Simulation summary

| Crystal | Symmetry | Theory | Result |
|---|---|---|---|
| Ca4Mg3 | P6/mmm | r²SCAN | interband ε2 (0.5 eV) 80; interband ε2 (0.75 eV) 29; interband ε2 (1 eV) 17; interband ε2 (1.25 eV) 8.8; interband ε2 (1.5 eV) 5.8; interband ε2 (2 eV) 3.0 |
| C4H3O2N2I | P2_1 | r2SCAN+rVV10 | field gradient Vzz (I) 118 ×10²¹ V/m²; field gradient's asymmetry (I) 0.10; quadrupole coupling size (I) 1965 MHz; highest NQR line (I) 588 MHz |
| LaV2Al20 | Fd-3m | r²SCAN | colour CIELAB (L*) 85; colour CIELAB (a*) -1; colour CIELAB (b*) 4; colour CIELAB (C*) 4 |
| Sc6SnBi2Te3 | C2/m | r2SCAN+rVV10 | absorption of a small sphere in water (400 to 700 nm) 14 μm²/μm³; absorption of a small sphere in water (700 to 1350 nm) 6.8 μm²/μm³ |
| Na2ZnRh2O6 | C2/m | r²SCAN | electron density of states mass 6.2 m_e; effective density of conduction states at 300 K 3.8e+20 per cm³; distance to the next conduction band of its spin 0.01 eV; distance to the conduction bottom of the other spin 1.93 eV; hole mass 2.0 m_e; hole density of states mass 1.5 m_e |
| ScMg5 | P4/mmm | r²SCAN | net moment 0.1 μB per atom |
| Sr2IrPtN | P4/mmm | r²SCAN | nearest neighbours (Ir–N) 1.86 Å; nearest neighbours (Sr–N) 2.69 Å; nearest neighbours (Sr–Pt) 3.27 Å |
| K3MnPu2Se6 | C2/m | r2SCAN+rVV10 | states at the Fermi level per eV per atom of its element (Mn 3d) 0.039; states at the Fermi level per eV per atom of its element (Pu 6d) 0.048; states at the Fermi level per eV per atom of its element (Pu 5f) 1.38; states at the Fermi level per eV per atom of its element (Se 4p) 0.081 |
| GdPd2Al3 | P6/mmm | r²SCAN | permittivity at 633 nm (ε1) -0.82; permittivity at 633 nm (ε2) 12 |
| VMnGa2 | P4/mmm | r²SCAN | net moment 0.6 μB per atom |
| CaLaRh2 | P4/mmm | r²SCAN | interband ε2 (0.5 eV) 24; interband ε2 (0.75 eV) 35; interband ε2 (1 eV) 35; interband ε2 (1.25 eV) 26; interband ε2 (1.5 eV) 20; interband ε2 (2 eV) 14 |
| Rh2ZnSi | P4/mmm | r²SCAN | elastic constant (C11) 377 GPa; elastic constant (C12) 119 GPa; elastic constant (C13) 177 GPa; elastic constant (C33) 221 GPa; elastic constant (C44) 93.7 GPa; elastic constant (C66) 75.9 GPa |